Formula	Space group	Case	Theory	Remark	Result
hexagonal Ru	P6$_3$/mmc, hexagonal	in shear on (11-22) along [-1-123], other stresses relaxed	r2SCAN	past the first instability in r2SCAN	Ru–Ru distance for the most elongated Ru–Ru neighbor pair under 10.5% shear strain 2.779 Å; Ru–Ru distance for the most elongated Ru–Ru neighbor pair under 12.2% shear strain 2.812 Å; Ru–Ru distance for the most elongated Ru–Ru neighbor pair under 14% shear strain 2.847 Å; Ru–Ru distance for the most elongated Ru–Ru neighbor pair under 15.1% shear strain 2.875 Å; Ru–Ru distance for the most elongated Ru–Ru neighbor pair under 16.3% shear strain 2.904 Å; Ru–Ru distance for the most elongated Ru–Ru neighbor pair under 17.5% shear strain 2.936 Å
cubic RuSi	Pm$\bar{3}$m, cubic	in biaxial tension in (110), equal strains in the plane, free along its normal	r2SCAN	run without spin, though a magnetic state lies lower at the highest stress; past the first instability in r2SCAN	separation r(Ru–Ru) of the neighboring atoms pulled apart most when biaxially strained by 6% 3.088 Å; separation r(Ru–Ru) of the neighboring atoms pulled apart most when biaxially strained by 8% 3.146 Å; separation r(Ru–Ru) of the neighboring atoms pulled apart most when biaxially strained by 10% 3.204 Å; separation r(Ru–Ru) of the neighboring atoms pulled apart most when biaxially strained by 12% 3.263 Å; separation r(Ru–Ru) of the neighboring atoms pulled apart most when biaxially strained by 14% 3.321 Å